Computed values

| formula | symmetry | case | theory | remark | result |
|---|---|---|---|---|---|
| InBP2 | P3m1 | (0001) in-plane biaxial strain of +1.5%, no out-of-plane cell relaxation | DFT-PBEsol | - | mean density of states in a window of roughly ±0.2 eV centred on EF 0.157 states/eV per atom; strain energy per atom 4.277 meV per atom; average in-plane stress (σxx + σyy)/2 (tensile > 0) 2.593 GPa |
| V2N | P42/mnm | - | WC | - | mean density of states in a window of roughly ±0.2 eV centred on EF 0.884 states/eV per atom |
| Au6Si | R-3 | - | DFT-PBEsol | - | mean density of states in a window of roughly ±0.2 eV centred on EF 0.284 states/eV per atom |
| Ni3Si | Fm-3m | lattice parameters set to Fe3Si values | DFT-PBEsol | - | mean density of states in a window of roughly ±0.2 eV centred on EF 0.667 states/eV per atom; Fermi-surface average of vF 4.524 10⁵ m/s; C11 203.1 GPa; C12 230.2 GPa; C44 120.1 GPa; highest spin moment of any atom 0.000 Bohr magnetons |
| MoNi5 | Cmmm | - | SOGGA | - | mean density of states in a window of roughly ±0.2 eV centred on EF 0.906 states/eV per atom |
| CaIn3 | Pm-3m | - | WC | doubtful | mean density of states in a window of roughly ±0.2 eV centred on EF 0.473 states/eV per atom; Fermi-surface average of vF 8.354 10⁵ m/s |
| MgRhSi2 | P21/m | - | HSEsol | - | mean density of states in a window of roughly ±0.2 eV centred on EF 0.248 states/eV per atom |
| HgAsSb | P4/nmm | - | DFT-r2SCAN | - | mean density of states in a window of roughly ±0.2 eV centred on EF 0.381 states/eV per atom; modulus of rigidity (Hill average) 15.27 GPa; modulus of elasticity (Hill average) 40.39 GPa; polycrystalline Poisson's ratio ν (Hill average) 0.323; longitudinal wave velocity of the polycrystalline aggregate 2.603 km/s; vt (polycrystal) 1.331 km/s |
| Sc5BiSe4 | Immm | - | DFT-r2SCAN | - | mean density of states in a window of roughly ±0.2 eV centred on EF 0.562 states/eV per atom; modulus of rigidity (Hill average) 42.84 GPa; modulus of elasticity (Hill average) 109.2 GPa; polycrystalline Poisson's ratio ν (Hill average) 0.274; longitudinal wave velocity of the polycrystalline aggregate 4.904 km/s; vt (polycrystal) 2.734 km/s |
| RuCu3Al5 | I-4m2 | +1.2% uniaxial strain along [100] | DFT-r2SCAN | - | mean density of states in a window of roughly ±0.2 eV centred on EF 0.449 states/eV per atom; strain energy per atom 0.902 meV per atom; uniaxial tensile stress (negative in compression) 1.653 GPa |
| CoZn | Pmmn | lattice parameters set to PdZn values | DFT-HSE06 | - | mean density of states in a window of roughly ±0.2 eV centred on EF 0.338 states/eV per atom; spin polarization near the Fermi level -28.94 %; highest spin moment of any atom 1.884 Bohr magnetons |
| VPt2Ge | I4/mmm | - | DFT (LDA) | not the ground state | mean density of states in a window of roughly ±0.2 eV centred on EF 0.784 states/eV per atom; Fermi-surface average of vF 3.764 10⁵ m/s; spin polarization near the Fermi level 22.65 %; highest spin moment of any atom 1.057 Bohr magnetons |
| YAu2GaAl | P4/nmm | - | DFT (LDA) | - | mean density of states in a window of roughly ±0.2 eV centred on EF 0.490 states/eV per atom |
| ScAl2Ga6 | P6/mmm | - | DFT-r2SCAN | doubtful: the k-mesh, or the interpolation on it, may be too coarse | mean density of states in a window of roughly ±0.2 eV centred on EF 0.360 states/eV per atom |
| LaV2O6 | C2/m | on the lattice of ScV2O6 | DFT-PBEsol | - | mean density of states in a window of roughly ±0.2 eV centred on EF 0.459 states/eV per atom; spin polarization near the Fermi level 99.53 %; highest spin moment of any atom 0.480 Bohr magnetons |
| Sc4RuNi2Zn | R-3m | - | DFT-HSE06 | - | mean density of states in a window of roughly ±0.2 eV centred on EF 0.453 states/eV per atom |